DFT results

Compound, Space group, System, Functional, Remark, Result
Ag2MgSc3, "P4/mmm, No. 123", -, DFT-HSE06, -, frequency of the lowest Γ-point optical mode (negative values denote imaginary frequencies) 75.32 1/cm
RbInBr6, P1, -, DFT-HSE06, -, mean atomic volume 45 Å³ per atom
laitakarite (Bi4Se3), -, -, DFT (LDA), without LO-TO splitting, top zone-centre optical mode 165 1/cm
RuHf2, "P4/mmm, No. 123", -, DFT-PBEsol, -, a 3.210 Å; unit cell dimension c 10.52 Å; density ρ 14.03 g/cm³; mean nearest-neighbor separation 2.825 Å
wurtz-stannite CdAg2SiS4, -, +2.4% shear strain between [010] and [100], DFT-r2SCAN, without LO-TO splitting, top zone-centre optical mode 520 1/cm
TiHf2N, "P6_3/mmc, No. 194", -, MACE-MPA-0 (machine-learned potential), -, enthalpy of formation -0.9 eV per atom
PdPtCuTa, "I-4m2, No. 119", -, HISS, -, mean density of states in a window of roughly ±0.2 eV centred on E_F 0.726 states/eV per atom; average Fermi velocity 2.790 10⁵ m/s
PbMn, "P2_13, No. 198", -, DFT-HSE06, without LO-TO splitting, top zone-centre optical mode 137 1/cm
AuMnHf2, "P4/mmm, No. 123", on the lattice of Hf2MoAu, PET-OMat-S (machine-learned potential), without LO-TO splitting, top zone-centre optical mode 189 1/cm
HgMgO2, "C2/c, No. 15", -, DFT-HSE06, -, computed band gap 3.4 eV
Sc3N2, "P-3m1, No. 164", +0.5% biaxial strain in the (0001) plane, DFT-PBEsol, without LO-TO splitting, top zone-centre optical mode 536 1/cm
CaPb2SnTe4, P2/m, -, DFT-r2SCAN, without LO-TO splitting, top zone-centre optical mode 167 1/cm
Ba2KPO, "P4/mmm, No. 123", -, DFT-PBEsol, -, elastic stiffness c13 13.61 GPa; elastic stiffness c33 97.80 GPa; elastic stiffness c44 19.58 GPa; VRH Poisson's ratio 0.245; longitudinal sound speed in the polycrystalline material 4.295 km/s; polycrystalline transverse sound velocity 2.497 km/s
AgOsY2C, "P4/mmm, No. 123", -, DFT-HSE06, -, frequency of the lowest Γ-point optical mode (negative values denote imaginary frequencies) 48.64 1/cm
VKBr4Cl2, "I-4m2, No. 119", -, vdW-DF3-opt1, -, mean atomic volume 29 Å³ per atom
delafossite CuLaO2, -, +3% uniaxial strain along [11-20], WC, -, strain energy per atom 6.091 meV atom⁻¹; uniaxial normal stress (compression negative) 3.675 GPa